Computed values

rhombohedral Ba3Lu4O9 in R3, #146; r2SCAN+rVV10; elongation of the equilibrium shape 1.03; sphericity of the equilibrium shape 0.924
tetragonal ZrSnTe in P4/nmm, #129; r2SCAN meta-GGA; elongation of the equilibrium shape 1; flatness of the equilibrium shape 1.964; share of the equilibrium shape on its main form of face 44 %; mean surface energy of the equilibrium shape 0.58 J/m²; formation energy of a 5 nm particle -0.655 eV per atom; sphericity of the equilibrium shape 0.84
rhombohedral ZnNiO2 in R-3m, #166; r2SCAN+U; elongation of the equilibrium shape 1; flatness of the equilibrium shape 1.001; share of the equilibrium shape on its main form of face 100 %; mean surface energy of the equilibrium shape 0.98 J/m²; formation energy of a 5 nm particle -1.325 eV per atom; sphericity of the equilibrium shape 0.81
Y3ThSb4 in Cmmm; r2SCAN+rVV10; elongation of the equilibrium shape 1.03; flatness of the equilibrium shape 1.002; share of the equilibrium shape on its main form of face 67 %; mean surface energy of the equilibrium shape 0.76 J/m²; formation energy of a 5 nm particle -1.122 eV per atom; sphericity of the equilibrium shape 0.81